| compound | space group | case | method | remark | result |
|---|---|---|---|---|---|
| Be+Zr co-substituted rocksalt AlN (cation-site fractions: 16.7% Be, 16.7% Zr) | - | cell and ions relaxed to zero stress, single Al32Be8Zr8N48 SQS cell | r2SCAN+rVV10 | not checked against measurements | lattice constant a 4.161 Å |
| bare (100) face of TiN | - | surface Ti atom (bonded to 5 N, and to Si of the adsorbate; 0.1 Å below the adsorbate-free surface's top heavy atom; one of 2 alike) beside the adsorbed product of the step SiCl3* → SiCl2* + Cl* (earlier: Si2Cl6 dissociates at its bond to SiCl3; SiCl3 = trichlorosilyl), surface coverage 0.86 nm⁻² | r2SCAN ΔSCF on r2SCAN+rVV10 geometries | its lab check passed, but had no case like this; the program warned about the relaxation's electronic state; the product may have lower forms | core-level Ti 2p3/2 binding-energy shift (relative to the substrate's own line) -0.06 eV; initial-state part of the Ti 2p3/2 shift (relative to the substrate's own line) -0.13 eV; final-state (screening) part of the Ti 2p3/2 shift (relative to the substrate's own line) 0.07 eV |
| interstitial O near the interface of amorphous ZrO2 on amorphous Al2O3 | - | 0.9 Å into the amorphous Al2O3 from interface 1, bonded to 2 Al + 1 Zr at charge +2, bonded to 3 Al at charge -2, Fermi level at the VBM of amorphous ZrO2, against O2 molecules | HSE06 | one site in one model; its depth differs with its charge; not checked against measurements | formation energy (charge -1) 3.34 eV |
| gas-phase abstraction Ru(MeCp)2 + CH3 → Ru(cyclo[C(CH2)CHCHCHCH])(MeCp) + CH4 | - | - | transition-state theory with Eckart tunneling on r2SCAN-D4//ωB97X-D3(BJ) | not checked against measurements | log10 of the rate constant in cm³ molecule⁻¹ s⁻¹ (100 °C, high-pressure limit) -15.4; log10 of the rate constant in cm³ molecule⁻¹ s⁻¹ (200 °C, high-pressure limit) -14.9; log10 of the rate constant in cm³ molecule⁻¹ s⁻¹ (300 °C, high-pressure limit) -14.6; log10 of the rate constant in cm³ molecule⁻¹ s⁻¹ (400 °C, high-pressure limit) -14.3 |
| GeSe2 in the amorphous state | - | one He atom, at rest in the lowest-energy site of one cell, centered 3.54 Å from the nearest atom of the pristine glass, shortest contact He–Se 3.54 Å | r2SCAN+rVV10 | a learned potential made the glass | Bader charge of He -0.02 e; largest displacement of an atom of the glass 0.03 Å; strain energy of the glass 0.00 eV |
| h-boron nitride | - | complex formed by N-site O and B-site Si, at the measured lattice, charge -1, spin 1/2, about C1 symmetry, nucleus: B with 3 N at 1.52 to 1.53 Å, 2.16 Å from the atom with the most spin | HSE06 | this charge is never the stable one | quadrupole coupling eQVzz/h of ¹¹B 0.53 MHz; field-gradient asymmetry η 0.16; net spin on the atom (in its Voronoi cell) 0.128 electrons; net s spin on the atom (in its PAW sphere) 0.014 electrons; net p spin on the atom (in its PAW sphere) 0.058 electrons |
| monoclinic ZrO2 | P21/c | Cl on O's site next to interstitial F, in its lowest form at each charge | DD-r2SCAN | the supercell may bias an open shell's anisotropy; not checked against measurements | slope of the formation energy with tensile biaxial strain in the (001) plane (charge -1, Fermi level at the valence band top) -160 meV/%; slope of the formation energy with tensile strain under uniaxial stress along [100] (charge -1, Fermi level at the valence band top) -61 meV/% |
| gas-phase dissociative ionization e⁻ + CrO2(NMe2)2 → CrO(NMe2)2⁺ + O + 2 e⁻ | - | - | PBE0-D3(BJ)//ωB97X-D3(BJ) | not checked against measurements; the double hybrid and the other functionals disagree | thermochemical threshold energy at 0 K 11.60 eV |
| ScSi(010) slab with one Sn atom substituted at the Si site 5.4 Å below its Sc-terminated surface | - | lattice constants c < a < b | rev-vdW-DF2 | run without spin, though it may be magnetic | height of Sn above the clean surface's top atoms -5.22 Å; displacement of Sn from the lattice site 0.17 Å; distance from Sn to the nearest Si 2.62 Å; distance from Sn to the nearest Sc 2.80 Å; Bader charge of Sn -1.13 e; largest displacement of a host atom 0.21 Å |
| an adatom of Ga on free-standing monolayer 2H-WS2 | - | - | HSE06 | depends on the cell's size; the carrier is lower when delocalised; such values missed their lab check | transition level above valence band (0/-1) 2.79 eV; transition level below conduction band (0/-1) -0.43 eV; transition level relative to the vacuum level (0/-1) -3.32 eV |
| HfZrO4 (HZO) | Pc | complex formed by Hf-site Sc and Zr-site Y, polar orthorhombic phase, Hf and Zr in alternate (001) planes, charge -1, spin 1/2, about C1 symmetry, nucleus: Y with 8 O at 2.15 to 3.07 Å, part of the defect, 2.37 Å from the atom with the most spin | HSE06 | this charge is never the stable one | net spin on the atom (in its Voronoi cell) -0.003 electrons; net s spin on the atom (in its PAW sphere) -0.001 electrons; net p spin on the atom (in its PAW sphere) -0.001 electrons; net d spin on the atom (in its PAW sphere) -0.004 electrons |
| hydroxylated (101) face of α-cristobalite SiO2 with 4.9 OH nm⁻² present as single silanols | - | band of the bend of CH bonded to two C and Ru (mixed with the wag of CH2 bonded to two C; the 3rd highest in wavenumber of 8 such; one mode per cell) at the reacting site after the step Ru(chd)(CO)3 → Ru(chd)(CO)2* + CO (chd = 1,3-cyclohexadiene), 1.6 nm² per periodic cell | r2SCAN+rVV10 | the product may have lower forms | share of the named motion in the band 71 % |